Calculated properties

## reaction Si3H8* → SiH3SiH2SiH2* + H* on Si-terminated NbSi2(10-12) precovered with 3.9 N(CH3)2 per nm², surface cell area 1.53 nm²
rev-vdW-DF2 results
remark: this method missed its lab check on clean surfaces' barriers; the surface itself rearranges; the layer rearranges into a higher form than its reference, and a lower one may exist; it binds differently on the clean surface
coverage-induced shift of the transition-state energy from its clean-surface value, both relative to the gas phase: 1.08 eV

## polar Pca2₁ phase of HfO2 with 3.12 cat.% Sr and 3.12 cat.% W, zero stress, single Hf30SrWO64 SQS, single domain, axis 1 ∥ long axis, axis 3 ∥ P (fluorite reference)
r2SCAN+rVV10 results
remark: not checked against measurements
piezoelectric charge constant d33: -2.2 pm/V
piezoelectric charge constant d31: -4.3 pm/V
piezoelectric charge constant d32: -1.6 pm/V
piezoelectric charge constant d15: -3.0 pm/V
piezoelectric charge constant d24: 7.1 pm/V
d33,f with in-plane substrate clamping, along c: -3.97 pm/V